r2SCAN with semicore states predicts that an O atom (bonded to 1 In, 1 Ga and 1 Zn at 1.86 to 2.05 Å) in amorphous InGaZnO4 of low density (5.53 g/cm³) (defect-free, quenched sample 3) (remark: such values missed their lab check; a learned potential made the glass) has a ¹⁷O QCC (C_Q) of 4.85 MHz.